DFT results

- Co4PtNiAl2 (Cmmm, #65): EAM (force field) atomic volume 12.7 Å3/atom